Q: What does RPBE//rev-vdW-DF2 give for the reaction Mo(cyclo[CCHCHCHCH])(Cp)* → Mo(Cp)* + cyclo[CCHCHCHCH]* on Mo/Si-terminated tetragonal MoSi2(110) (remark: this method puts whole depositions too far uphill; an adsorbate's ring lies on the surface, and has nearly left its metal)?
A: The reaction energy (each species adsorbed separately) is 0.11 eV.

Q: What does DFT (r2SCAN) give for the gallium–vacancy complex (Ga_{Al}–V_{O}) in corundum (alumina) (μ_tot(q = +2) = 0 μB, μ_tot(q = +1) = 1 μB, q = +1 in a metastable atomic configuration) (remark: one charge is never the lowest (negative U))?
A: The mass-weighted displacement ΔQ between the charge states (+2/+1) is 1.94 amu^½ Å and the largest displacement of an atom between the charge states (+2/+1) is 0.17 Å.

Task: estimate the ωB97M-V//r2SCAN+rVV10 result for the reaction In(SCH3)* + 2 F* → In vacancy + InF2(SCH3)(g) at a top In atom (originally bonded to 6 F) on InF3(01-12) (1.17 nm² cell) (remark: not checked against measurements).
Answer: desorption energy of the etch product 4.67 eV

Task: estimate the RPBE result for a single Ir adatom at an A step (with a square microfacet) of Os(0001) (remark: the same calculation in r2SCAN+rVV10 missed its lab check on barriers).
Answer: hopping barrier on the upper terrace 0.740 eV, hopping barrier along the step's foot 1.352 eV, barrier for descending the step by a hop, from its upper edge 0.612 eV, Ehrlich-Schwoebel barrier by a hop (descent saddle less terrace saddle) -0.454 eV, barrier for descending the step by exchange, from its upper edge 1.035 eV and Ehrlich-Schwoebel barrier by exchange (descent saddle less terrace saddle) -0.031 eV

Q: What does r2SCAN+rVV10 give for the removal of one surface atom as Au(g) on Au(100) slab, initially bare, with S surface coverage of 11.9 atoms per square nanometre (surface unit cell of 1.34 nm²) (remark: not checked against measurements; a rebuilt layer, which a real surface needn't reach; an upper bound)?
A: The removal energy (at the easiest site found, with any ligands taken from the surface) is 4.02 eV.

Q: What does LDA + Landauer transport give for Co at the Σ3 (112)[1-10] symmetric tilt grain boundary in fcc Rh (substituting for Rh, 1.41 solute atoms per nm²) (remark: the same calculation in r2SCAN missed its lab check on pure metals' clean boundaries; what a magnetic solute adds depends strongly on the functional; may not be converged)?
A: The specific resistance of one spin channel alone (spin up) is 0.783 fΩ m² and the specific resistance of one spin channel alone (spin down) is 0.808 fΩ m².

Task: estimate the r2SCAN ΔSCF on r2SCAN+rVV10 geometries result for an O atom (in CH3O; bonded to C, and to Si of the surface) of reacted HCHO (turned into CH3O (with H from the slab, on Si)) on Si0.5Ge0.5(100)-(2×1), with one H on each dimer atom (coverage 0.82 per nm²) (remark: not checked against measurements; one random arrangement of the alloy; other products may be lower).
Answer: core-level O 1s binding-energy shift (relative to O bonded to C in gaseous HCHO) -3.03 eV, initial-state part of the O 1s shift (relative to O bonded to C in gaseous HCHO) -0.13 eV and final-state (screening) part of the O 1s shift (relative to O bonded to C in gaseous HCHO) -2.90 eV

Task: estimate the PBEsol on HSE06 geometries result for a rhenium-on-tin substitution in rutile SnO2 (charge +2, spin 1/2, about D2h symmetry, nucleus: O with 3 Sn at 2.06 to 2.07 Å, 3.61 Å from the atom with the most spin, mean of 4 alike).
Answer: isotropic ¹⁷O hyperfine coupling a -0.46 MHz, axial ¹⁷O hyperfine coupling b (A∥ = a + 2b) -0.34 MHz, quadrupole coupling eQVzz/h of ¹⁷O 6.61 MHz and net spin on the atom (in its Voronoi cell) 0.001 electrons

Q: What does TASK give for an N vacancy with added F near the interface of Si3N4 on the polar faces of GaN (Ga-face (0001) GaN/a-Si3N4 interface 1, 1.5 Å into the Si3N4) (remark: one site in one model; one charge is only metastable; the glass itself may hold the carrier; the defect moves or rebonds away from this site; the same calculation in HSE06 missed its lab check)?
A: The transition level above valence band of GaN (+1/0) is 0.53 eV.

Q: What does HSE06 on r2SCAN geometries give for MgZnO2 (Pmc21) with 12.5% of the Mg sites occupied by Ce (2.6×10²¹ cm⁻³) (ordered alloy supercell, periodic charge-neutral doping, pristine r2SCAN lattice constants, SOC not included) (remark: not checked against measurements; unreliable, as the coarse k-mesh may polarize the carriers falsely)?
A: The magnetic moment per dopant is 1.02 μB, the magnetic moment on Ce is 0.93 μB and the magnetic moment on Ce's neighbors is -0.03 μB.

Task: estimate the LAK on r2SCAN geometries result for an O atom (bonded to 4 In; 3.22 Å from the defect) at an O vacancy holding one H (charge -1; as H on metal; the missing O was bonded to 3 In; nearest metals In at 1.7 Å, In at 1.9 Å, In at 2.3 Å, Zn at 3.0 Å and In at 3.8 Å) in amorphous ternary oxide containing indium and zinc in a mole ratio of 5 to 1 (remark: such values missed their lab check; a learned potential made the glass; it may ionize in a larger cell; metals trap two of the electrons, and in HSE06 such forms are almost never as stable as charge +1).
Answer: quadrupole coupling C_Q of ¹⁷O 1.49 MHz

Q: What does r2SCAN ΔSCF on r2SCAN+rVV10 geometries give for a surface Al atom (bonded to F and 3 N; 1.7 Å below the adsorbate-free surface's top heavy atom; one of 3 alike) beside intact adsorbed AlMe3 on F/AlN(0001) at θ = 0.75 F per surface Al (adsorbed at an areal density of 1.00/nm²) (remark: its lab check passed, but had no case like this; the slab has an unscreened polarization field; the slab's own field lowers the top's lines by roughly 0.55 eV against the substrate's; a bond of the surface opens)?
A: The core-level Al 2p3/2 binding-energy shift (relative to the substrate's own line) is -0.31 eV and the initial-state part of the Al 2p3/2 shift (relative to the substrate's own line) is -0.71 eV.

Task: estimate the r2SCAN+rVV10 result for an O vacancy near the interface of SiO2 on both polar faces of 4H-SiC (2.6 Å into the amorphous SiO2 from interface 2, the C face, (000-1), of 4H-SiC against SiO2, total charge 0, reaction: Si-Si + H2O → Si-OH + H-Si) (remark: one path at one site in one model; the reactants have a lower arrangement; not checked against measurements).
Answer: reaction energy (final less initial state) -1.96 eV

Q: What does r2SCAN-D4//ωB97X-D3(BJ) give for the gas-phase silylation Mo(CH2CHCH2)Cp(CO)2 + SiH2Cl2 → Mo(SiHCl2)Cp(CO)2 + CH3CHCH2 (remark: not checked against measurements; part of the path wasn't followed, so the barrier may be higher)?
A: The activation enthalpy at 298 K (from separated reactants, singlet path) is 86.2 kJ/mol.

Q: What does DFT (r2SCAN) give for an O atom (bonded to 4 Zn; 3.48 Å from the defect) at interstitial H (charge +1; as a hydroxyl; nearest metals Zn at 2.3 Å, Zn at 2.4 Å, Zn at 2.6 Å, Zn at 2.7 Å and Zn at 2.8 Å) in amorphous In-Zn oxide (In:Zn = 1:5) (remark: such values missed their lab check; a learned potential made the glass; includes a lasting rearrangement of the glass)?
A: The quadrupole coupling C_Q of ¹⁷O is -1.13 MHz and the field-gradient asymmetry η is 0.57.

Q: What does DFT (r2SCAN) give for Cl substituting for Si at the coincidence interface of tetragonal MoSi2(110) with N-terminated wurtzite AlN(000-1) (most stable site, one solute atom per 0.71 nm², matched at 4:9 surface cells, rotated by 0.1°, AlN strained by -2.8% and -3.1%) (remark: an idealized interface, with no sites tried inside the AlN)?
A: The shortest Cl-Mo distance from the solute is 2.43 Å, the shortest Cl-N distance from the solute is 2.54 Å, the shortest Cl-Si distance from the solute is 2.81 Å, the shortest Cl-Al distance from the solute is 3.10 Å, the Bader charge of the Cl solute is -0.60 e and the Voronoi volume of the Cl solute is 18.3 Å³.

Q: What does DD-RSH-CAM give for Ba on Si's site in ZrSiO4 (I41/amd)?
A: The transition level above valence band (+3/+1) is 2.13 eV, the transition level below conduction band (+3/+1) is 5.87 eV, the transition level above valence band (+1/0) is 2.58 eV, the transition level below conduction band (+1/0) is 5.41 eV, the transition level above valence band (0/-2) is 4.07 eV and the transition level below conduction band (0/-2) is 3.93 eV.

Task: estimate the HSE06 on r2SCAN geometries result for a hydroxyl's H at interstitial H (charge -1; with two electrons trapped on metals) in amorphous ternary oxide containing gallium and zinc in a mole ratio of 1 to 5 (remark: such values missed their lab check, which had only other elements; a learned potential made the glass; some sites may ionize in a larger cell; most sites include a lasting rearrangement of the glass; most sites are probably less stable than at charge +1).
Answer: size of the quadrupole coupling C_Q of ²H (mean over the 20 sites where its O is bonded to 3 Zn) 0.244 MHz

Q: What does r2SCAN on HSE06 geometries give for the tungsten–hydrogen complex (W_{Hf}–H_{i}) in monoclinic hafnium oxide (#14) (charge +1, spin 1, about C1 symmetry, nucleus: Hf with 7 O at 2.04 to 2.25 Å, 3.36 Å from the atom with the most spin, the lower in isotropic coupling's size of 2 such)?
A: The net spin on the atom (in its Voronoi cell) is 0.005 electrons.

Task: estimate the HSE06-D3//r2SCAN+rVV10 result for SiH(NMe2)3 adsorbed on bare GaAs(110) (associative (non-dissociative) adsorption at 0.74 nm⁻²) (remark: the same calculation in r2SCAN+rVV10 missed its lab check).
Answer: adsorption energy (negative if bound) -1.21 eV

Q: What does RPBE give for Si replacing Ti at the N-terminated TiN(111)/C54 TiSi2(001) coincidence interface (1.38 nm² per antisite atom, 7:19 coincidence of surface unit cells, 4.2° in-plane rotation, strain in TiN of -3.1% and -3.6%, a-axis shortest and c-axis longest) (remark: not checked against measurements; an idealized interface, with no sites tried inside the TiN)?
A: The segregation energy from a substitutional site in bulk TiSi2 (negative if bound) (most stable site) is -1.76 eV.

Task: estimate the transition-state theory on HSE06-D3(BJ)//r2SCAN+rVV10 result for the reaction Te (adatom) + P (top layer) → Te (top layer) + P (adatom) (an adatom's exchange into the top layer) on bare InP(110) (surface cell area 1.47 nm²) (remark: not checked against measurements).
Answer: log10 of the rate constant of crossing the barrier in s⁻¹ (400 °C) 4.7, log10 of the rate constant of crossing the barrier in s⁻¹ (550 °C) 6.2 and log10 of the rate constant of crossing the barrier in s⁻¹ (700 °C) 7.2

Q: What does r2SCAN+rVV10 give for the band of the rock of CH3 bonded to N (mixed with the antisymmetric N-C stretch of CH3 bonded to N; the 4th highest in wavenumber of 4 such; one mode per cell) at the reacting site after the step SiMe3(NMe2) → SiMe3* + NMe2* on adsorbate-free Cu(110) (1.1 nm² supercell) (remark: not checked against measurements; the product may have lower forms)?
A: The infrared intensity (per cell, field normal to the surface) is 0.0 km/mol.

Q: What does PBEsol (partly with r2SCAN force constants) + T-matrix and Boltzmann transport give for Br on O's site in beta-Ga2O3 (C2/m) (threefold (two octahedral Ga neighbors) O site, charge +1, no free-carrier scattering, 1e20 defects/cm³, averaged over directions) (remark: the same calculation in r2SCAN missed its lab check on dopants that give free carriers; the defect's scattering is probably a little low)?
A: The lattice thermal conductivity at 300 K (with only the defect's force-constant change) is 14.3 W/(m K).